Calculated properties

Within r²SCAN, GaScMgO4 (#74) is found to have a mean Bader basin volume (Mg) of 4.5 Å³, a mean Bader basin volume (Sc) of 8.0 Å³, a mean Bader basin volume (Ga) of 9.0 Å³ and a mean Bader basin volume (O) of 13.7 Å³.

Within r²SCAN, CrV11B8 (#10) is found to have a mean Bader basin volume (V) of 9.3 Å³, a mean Bader basin volume (Cr) of 10.8 Å³ and a mean Bader basin volume (B) of 10.0 Å³.

TiMnTe4 (#10) was studied in r2SCAN+rVV10, where its mean Bader basin volume (Mn) equals 12.3 Å³, its mean Bader basin volume (Ti) equals 10.9 Å³ and its mean Bader basin volume (Te) equals 35.0 Å³.

HfSiSe (P4/nmm) was studied in r²SCAN, where its mean Bader basin volume (Hf) equals 13.6 Å³, its mean Bader basin volume (Si) equals 17.3 Å³ and its mean Bader basin volume (Se) equals 27.0 Å³.